Computed values

An O atom (bonded to 1 In, 2 Ga and 1 Zn; 3.56 Å from the defect) at an O vacancy holding two H (charge +2; as one H on metal and a hydroxyl; the missing O was bonded to 1 In and 3 Zn; nearest metals Zn at 1.9 Å, Zn at 2.0 Å, Zn at 2.4 Å, In at 2.6 Å and Ga at 3.1 Å) in amorphous In-Ga-Zn oxide (In:Ga:Zn = 1:1:4) was studied in r²SCAN (remark: such values missed their lab check; a learned potential made the glass), where its ¹⁷O NMR quadrupolar coupling parameter C_Q equals -2.19 MHz and its asymmetry parameter η of the electric field gradient tensor equals 0.52. An O atom (bonded to 2 In, 1 Ga and 1 Zn; 3.44 Å from the defect) at interstitial H (charge -1; as H on metal; nearest metals Zn at 1.8 Å, In at 1.9 Å, In at 2.8 Å, Ga at 2.8 Å and In at 3.1 Å) in amorphous InGaZnO4 of low density (5.24 g/cm³) was studied in r²SCAN (remark: such values missed their lab check; a learned potential made the glass; usually not the lowest form at this charge; the sign means little, as η is near 1), where its ¹⁷O NMR quadrupolar coupling parameter C_Q equals -2.24 MHz and its asymmetry parameter η of the electric field gradient tensor equals 0.91. Within HSE06 on r2SCAN geometries, an O atom (bonded to 1 In and 2 Ga; to 2 In and 2 Ga without the defect; 3.24 Å from the defect) at an O vacancy holding one H (charge +1; as H on metal; the missing O was bonded to 2 In and 1 Ga; nearest metals In at 2.0 Å, In at 2.1 Å, Ga at 3.0 Å, In at 3.3 Å and Zn at 3.3 Å) in amorphous multicomponent oxide with In, Ga and Zn cations in a mole ratio of 1:2:1 (remark: such values missed their lab check; a learned potential made the glass; the sign means little, as η is near 1) is found to have a ¹⁷O NMR quadrupolar coupling parameter C_Q of 2.79 MHz. Within HSE06 on r2SCAN geometries, an O atom (bonded to 3 In and 1 Zn; 2.57 Å from the defect) at an O vacancy (charge +2; the missing O was bonded to 4 In and 1 Zn; nearest metals Zn at 2.2 Å, In at 2.5 Å, In at 2.6 Å, In at 2.7 Å and In at 2.8 Å) in amorphous In-Zn oxide (In:Zn = 5:1) (remark: such values missed their lab check; a learned potential made the glass; the sign means little, as η is near 1) is found to have a ¹⁷O NMR quadrupolar coupling parameter C_Q of -1.85 MHz. An O atom (bonded to 3 In; 3.22 Å from the defect) at interstitial H (charge -1; as H on metal; nearest metals In at 1.9 Å, In at 2.0 Å, In at 3.2 Å, In at 3.4 Å and In at 3.5 Å) in a-InGaO (In:Ga = 3:1) was studied in LAK on r2SCAN geometries (remark: such values missed their lab check; a learned potential made the glass; usually not the lowest form at this charge), where its ¹⁷O NMR quadrupolar coupling parameter C_Q equals 4.58 MHz. Within LAK on r2SCAN geometries, an O atom (bonded to 3 In; 2.83 Å from the defect) (the higher in coupling of 2 such) at interstitial H (charge +1; as a hydroxyl; nearest metals In at 2.7 Å, In at 2.8 Å, In at 3.1 Å, In at 3.2 Å and In at 3.2 Å) in In2O3 with an amorphous structure (remark: such values missed their lab check; a learned potential made the glass; includes a lasting rearrangement of the glass; the sign means little, as η is near 1) is found to have a ¹⁷O NMR quadrupolar coupling parameter C_Q of -5.14 MHz. An O atom (bonded to 2 Ga and 1 Zn; to 1 In, 2 Ga and 1 Zn without the defect; 2.58 Å from the defect) at an O vacancy holding one H (charge -1; as H on metal; the missing O was bonded to 2 In and 1 Ga; nearest metals Ga at 1.8 Å, In at 1.8 Å, In at 2.0 Å, Ga at 3.2 Å and Ga at 3.2 Å) in amorphous multicomponent oxide with In, Ga and Zn cations in a mole ratio of 1:3:2 was studied in LAK on r2SCAN geometries (remark: such values missed their lab check; a learned potential made the glass; it may ionize in a larger cell; metals trap two of the electrons, and in HSE06 such forms are almost never as stable as charge +1), where its ¹⁷O NMR quadrupolar coupling parameter C_Q equals 5.35 MHz. Within LAK on r2SCAN geometries, an O atom (bonded to 1 In, 2 Ga and 1 Zn; 3.11 Å from the defect) at interstitial H (charge -1; as H on metal; nearest metals Zn at 1.7 Å, Zn at 1.7 Å, Ga at 2.5 Å, Zn at 3.0 Å and Ga at 3.2 Å) in amorphous multicomponent oxide with In, Ga and Zn cations in a mole ratio of 1:1:2 (remark: such values missed their lab check; a learned potential made the glass; usually not the lowest form at this charge) is found to have a ¹⁷O NMR quadrupolar coupling parameter C_Q of 2.89 MHz. An O atom (bonded to 2 In and 1 Zn at 1.92 to 2.13 Å) in amorphous In-Ga-Zn oxide (In:Ga:Zn = 2:1:1) (defect-free, quenched sample 2) was studied in LAK on r2SCAN geometries (remark: such values missed their lab check; a learned potential made the glass), where its ¹⁷O NMR quadrupolar coupling parameter C_Q equals 5.91 MHz. An O atom (bonded to 2 In and 1 Ga; 2.90 Å from the defect) at an O vacancy holding two H (charge 0; as two H on metals; the missing O was bonded to 4 In; nearest metals In at 1.9 Å, In at 2.2 Å, In at 2.4 Å, In at 2.4 Å and Ga at 3.4 Å) in amorphous multicomponent oxide with In, Ga and Zn cations in a mole ratio of 3:1:2 was studied in LAK on r2SCAN geometries (remark: such values missed their lab check; a learned potential made the glass), where its ¹⁷O NMR quadrupolar coupling parameter C_Q equals 4.73 MHz. Within r²SCAN, an O atom (bonded to 2 In and 1 Ga at 1.82 to 2.10 Å) in amorphous multicomponent oxide with In, Ga and Zn cations in a mole ratio of 2:3:1 (quenched sample no. 1, free of defects) (remark: such values missed their lab check; a learned potential made the glass) is found to have a ¹⁷O NMR quadrupolar coupling parameter C_Q of 5.38 MHz and an asymmetry parameter η of the electric field gradient tensor of 0.57. Within r²SCAN, an O atom (bonded to 1 In and 2 Ga; 3.40 Å from the defect) at an O vacancy (charge +2; the missing O was bonded to 3 Ga; nearest metals Ga at 2.1 Å, Ga at 2.6 Å, Ga at 2.7 Å, Ga at 3.1 Å and Ga at 3.4 Å) in a-InGaO (In:Ga = 1:5) (remark: such values missed their lab check; a learned potential made the glass; includes a lasting rearrangement of the glass) is found to have a ¹⁷O NMR quadrupolar coupling parameter C_Q of 6.02 MHz and an asymmetry parameter η of the electric field gradient tensor of 0.59. Within r²SCAN, an O atom (bonded to 2 Ga and 1 Zn; 2.79 Å from the defect) at an O vacancy holding one H (charge -1; as H on metal; the missing O was bonded to 1 In, 1 Ga and 2 Zn; nearest metals Ga at 1.5 Å, In at 1.9 Å, Zn at 2.2 Å, In at 3.0 Å and In at 3.6 Å) in amorphous In-Ga-Zn oxide (In:Ga:Zn = 2:1:2) (remark: such values missed their lab check; a learned potential made the glass; metals trap two of the electrons, and in HSE06 such forms are almost never as stable as charge +1) is found to have a ¹⁷O NMR quadrupolar coupling parameter C_Q of 4.99 MHz and an asymmetry parameter η of the electric field gradient tensor of 0.45. An O atom (bonded to 1 In, 1 Ga and 1 Zn; 3.23 Å from the defect) at an O vacancy holding one H (charge -1; as H on metal; the missing O was bonded to 1 In, 1 Ga and 2 Zn; nearest metals Zn at 1.6 Å, In at 2.0 Å, In at 2.2 Å, Zn at 2.3 Å and Ga at 3.0 Å) in amorphous In-Ga-Zn oxide (In:Ga:Zn = 4:2:3) was studied in LAK on r2SCAN geometries (remark: such values missed their lab check; a learned potential made the glass; it may ionize in a larger cell; metals trap two of the electrons, and in HSE06 such forms are almost never as stable as charge +1), where its ¹⁷O NMR quadrupolar coupling parameter C_Q equals 5.47 MHz. An O atom (bonded to 1 In and 3 Zn; 2.51 Å from the defect) at an O vacancy holding one H (charge -1; as H on metal; the missing O was bonded to 2 In and 2 Zn; nearest metals In at 1.6 Å, In at 1.9 Å, In at 2.5 Å, Zn at 2.5 Å and Zn at 2.8 Å) in amorphous multicomponent oxide with In, Ga and Zn cations in a mole ratio of 5:1:6 was studied in LAK on r2SCAN geometries (remark: such values missed their lab check; a learned potential made the glass; it may ionize in a larger cell; metals trap two of the electrons, and in HSE06 such forms are almost never as stable as charge +1; includes a lasting rearrangement of the glass), where its ¹⁷O NMR quadrupolar coupling parameter C_Q equals 2.17 MHz. An O atom (bonded to 2 In and 1 Ga at 1.88 to 2.07 Å) in amorphous multicomponent oxide with In, Ga and Zn cations in a mole ratio of 10:1:1 (quenched sample no. 4, free of defects) was studied in r2SCAN with semicore states (remark: such values missed their lab check; a learned potential made the glass), where its ¹⁷O NMR quadrupolar coupling parameter C_Q equals 6.25 MHz.